Simulation summary

Within LAK on r2SCAN geometries, an O atom (bonded to 2 In and 2 Zn at 1.91 to 2.33 Å) in amorphous indium-zinc oxide (1:3 In:Zn) (pristine structure from quench run 3) (remark: such values missed their lab check; a learned potential made the glass) is found to have a C_Q(¹⁷O) of -2.63 MHz.

gaseous PS (name: phosphorus monosulfide) was studied in ωB97M-V//ωB97X-D3(BJ), where its GS spin multiplicity equals 2.

Within r²SCAN, aluminum (space group Fm-3m) (compressive loading in the [110] direction, uniaxial stress state) (remark: past the first instability in r2SCAN) is found to have a minimum Al–Al distance at maximum stress among atoms that are neighbors in the unstrained crystal of 2.12 Å and a largest separation of initially neighboring aluminum atoms at the highest stress reached of 3.16 Å.

a shorted capacitor of tetragonal (P42/nmc) HfO2 (100) between Ti-ended TiN(111) electrodes (8 cation planes thick, clamped to the polar phase's lattice, pseudocubic indices, fourfold axis in the plane along the polar phase's long axis, rock-salt TiN strained to fit the film, abrupt single-domain model) was studied in r2SCAN+rVV10 (remark: the same calculation in HSE06 missed its lab check), where its electron barrier height averaged over both interfaces equals 0.82 eV and its valence band offset to the electrode Fermi level, averaged over both interfaces equals 4.33 eV.

Within optB86b-vdW, a 5-layer stack of WS2 in AbA BaB AcA CaC AcA stacking (sites lettered from the bottom, anions in capitals) (remark: not checked against measurements) is found to have a lattice constant (fixed at the monolayer value) of 3.168 Å, a layer-layer binding energy per vdW interface of 25.33 meV/Å^2, an electrostatic potential step Δφ across the slab (vacuum above minus below) of -57.5 mV and a P_2D (out of plane, positive upward) of -0.509 pC/m.

Within ωB97M-V//ωB97X-D3(BJ), gaseous FeBr2(CO)⁺ (sextet, cation of: dibromo(carbonyl)iron) (remark: the quartet is spin-contaminated, so the true gap may differ much) is found to have a change in electronic energy from sextet to quartet of 0.34 eV.

Within optB88-vdW//r2SCAN+rVV10, the reaction RuCp2 → C10H9Ru* + H* (by C-H scission, with the H going to the surface's N; RuCp2 = bis(cyclopentadienyl)ruthenium) at a full inhibitor layer of trimethoxy(propyl)silane (bound by Si(nPr)(OMe)3 → SiC5H13O2* + CH3O*; 1.7 per nm²) on clean TiN(100) surface (1.78 nm² of surface per supercell) (remark: not checked against measurements) is found to have a saddle-point energy relative to the isolated reactants of 1.54 eV, an activation energy E<sub>a</sub> referenced to the adsorbed state of 2.14 eV, a ΔE<sub>TS</sub> = E<sub>TS</sub>(with inhibitor) − E<sub>TS</sub>(without inhibitor), best site on each surface of 1.23 eV and an E(adsorbed products) − E(separated reactants) of 1.29 eV.

Within ωB97M-V/SMD//B3LYP-D4, the third intermediate in the aqueous cleavage of the Si-N bond of Si(NH2)2F-NHSiH3 (a cluster model of silicon nitride) by HF2⁻ (1 further explicit water, etchant at 1 mol/L, associative path; at this point: adduct) is found to have a Wiberg bond order (WBO) of the silicon–nitrogen bond to the leaving group of 0.61, an IAO atomic charge at the Si centre of 1.86 e and an IAO charge on the leaving N of -1.21 e.